First-principles data

According to r²SCAN+rVV10 on r²SCAN geometries, the recoil ejection of Ga from the surface of adsorbate-free In0.5Ga0.5As(110) (kick 25° from the outward normal at a random open azimuth to the Ga atom, which has 3 Ga-As bonds to the surface and lies 0.84 Å below the highest atom, 1.46 nm² cell at 0 K) (remark: not checked against measurements) has a ΔE for removal of neutral Ga to infinity (all atoms frozen) of 6.04 eV.
At the r²SCAN+rVV10 on r²SCAN geometries level, the recoil ejection of GeF from the surface of HF-modified Ge(100) (3.1 HF nm⁻² added to the bare p(2×2) buckled-dimer surface) (kick along the outward normal to the group GeF as a whole, which has 3 Ge-Ge bonds to the surface and whose Ge lies 1.66 Å below the highest atom, 1.28 nm² cell at 0 K) (remark: the same calculation in r2SCAN missed its lab check on differences between elements' cohesive energies) shows a single-point removal energy of neutral GeF with no geometry optimization of 5.23 eV.